crystal & system & theory & length of the new Zn-I bond in the product [Å] \\
\hline
hydroxylated wurtzite ZnO(10-10), with 3.0 terminal OH, 3.0 bridging OH and 3.0 H2O per nm² & etch step *Zn + *OH + HI(g) → *Zn-I + H2O(g) (HI turning OH into H2O), 1.34 nm² cell & r2SCAN+rVV10 & 2.57 \\